DFT results

Crystal & Symmetry & Case & Functional & Remark & Result & lab value \\
\hline
rutile GeO$_2$ & P4$_2$/mnm, tetragonal & - & PBEsol & - & elastic constant C13 166.9 GPa; elastic constant C33 533.6 GPa; elastic constant C44 142.3 GPa; Poisson's ratio (Hill average) 0.258; longitudinal speed of sound in a polycrystal 8.153 km/s; transverse speed of sound in a polycrystal 4.659 km/s & C13 187.4 GPa (rutile structure, 298 K), C33 599.4 GPa (rutile structure, 298 K), C44 161.5 GPa (rutile structure, 298 K), Poisson's ratio 0.256 (rutile, 293 K, Hill average of single-crystal elastic constants, ultrasonic pulse), longitudinal speed of sound 8.56 km/s (rutile, 293 K, Hill average of single-crystal elastic constants, ultrasonic pulse), transverse speed of sound 4.9 km/s (rutile, 298 K) \\
hexagonal MgCuP & P6$_3$/mmc, hexagonal & - & PBEsol & - & volume 15.3 Å³ per atom & - \\
hexagonal WC & P$\bar{6}$m2, hexagonal & +2.25% biaxial strain in the (10-10) plane & r2SCAN & without LO-TO splitting & highest zone-center phonon 598 cm⁻¹ & - \\
B11 TiAg & P4/nmm & +1.5% biaxial strain in the (001) plane & MACE-MPA-0 (machine-learned potential) & - & energy relative to the unstrained cell 2.126 meV/atom; mean in-plane stress, positive in tension 1.239 GPa & - \\